lone Sc atom on a free-standing graphene membrane with a divacancy, 4 of its perimeter carbon atoms being replaced by O, at the site where it adsorbs | r²SCAN+rVV10 | Bader charge of Sc 1.92 e | shortest Sc-O distance 1.92 Å | shortest Sc-C distance 2.24 Å